Computed values

## ZrVWC$_2$ (R3m, rhombohedral)
PET-OMat-S (machine-learned potential) results
lowest q = 0 optical phonon frequency ν$_{opt}$ (minus sign if imaginary): 108.5 cm⁻¹

## MoSiAs (P4/nmm, tetragonal)
PET-OMAD-S (machine-learned potential) results
lowest q = 0 optical phonon frequency ν$_{opt}$ (minus sign if imaginary): 122.1 cm⁻¹